Simulation summary

oxygen vacancy (V_O) close to the interface between amorphous HfO2 and amorphous In3GaZn2O8, in the amorphous In3GaZn2O8, 0.5 Å away from interface 1 by hybrid DFT (HSE06) (remark: one site in one model; the glass itself may hold the carrier; a lower structure may be missing; this method missed its lab check) -> E(+2/0) − EV, with EV of amorphous In3GaZn2O8 1.77 eV
gaseous La(iPr-fmd)⁻, doublet, anion of: (N,N'-diisopropylformamidinato)lanthanum by r2SCAN-D4//ωB97X-D3(BJ) -> electronic energy of the S = 3/2 state relative to the S = 1/2 state 0.24 eV
gas-phase reaction V(NMe2)4 + NH3 → V(NH2)(NMe2)3 + HNMe2 by transition-state theory on PBE0-D3(BJ) (remark: not checked against measurements; the barrier from the reactants' complex may be much higher) -> decadic logarithm of the rate per molecule (s⁻¹) at T = 200 °C with 100 Pa of the co-reactant -5.8, decadic logarithm of the rate per molecule (s⁻¹) at T = 300 °C with 100 Pa of the co-reactant -4.3, decadic logarithm of the rate per molecule (s⁻¹) at T = 400 °C with 100 Pa of the co-reactant -3.3
CH3CH* dissociation to CH3* + CH* on Si-terminated TiSi2 (C54) (111) by r2SCAN+rVV10//rev-vdW-DF2 (remark: not checked against measurements) -> reaction energy for separately adsorbed reactants and products -0.18 eV
rutile TiO2, (001) film clamped to the lattice of WO2, space group I-4, the ideal rutile cell's axes a ≤ b by PBEsol on r2SCAN+rVV10 geometries (remark: this method missed its lab check) -> optical dielectric constant along the a axis 5.66, optical dielectric constant along the b axis 5.66, ε∞ (E ∥ c) 7.73
an isolated pair of neutral Ir and Hg atoms, lowest electronic state found, relative to the separate atoms by scalar-relativistic LDA (remark: not checked against measurements) -> pair potential V(r) at r = 1 Å 344.9 eV, pair potential V(r) at r = 1.1 Å 217.8 eV
amorphous Al2O3 with 7.2 OH per nm², reaction Mo(CO)6 → Mo(CO)5* + CO at a full inhibitor layer of bis(dimethylamino)dimethylsilane (bound by SiMe2(NMe2)2 + H* → SiC4H12N* + C2H7N; 1.8 per nm²), less one molecule per cell,, 1.11 nm² cell, gas at 10 Pa by transition-state theory on ωB97M-V//r2SCAN+rVV10 (remark: not checked against measurements; an unconfirmed saddle; one patch of a glass that a learned potential made; the slab has a lower form; with estimated vibrations) -> log10 of the net turnover frequency in s⁻¹ at 150 °C, neglecting competing reactions -5.1, log10 of the net turnover frequency in s⁻¹ at 250 °C, neglecting competing reactions -4.2, log10 of the net turnover frequency in s⁻¹ at 350 °C, neglecting competing reactions -3.6
bare TiN(100), C atom (in C3H9Si; bonded to 3 H and Si, and to Ti of the surface) of reacted SiMe3Cl (split into C3H9Si (on N and Ti) and Cl (on Ti)), coverage 0.86 per nm² by PBEsol ΔSCF on r2SCAN+rVV10 geometries (remark: not checked against measurements; other products may be lower) -> ΔBE(C 1s) vs. C bonded to 3 H and Si in Me3SiCl(g) after adding Φ of the adsorbate-free surface -2.30 eV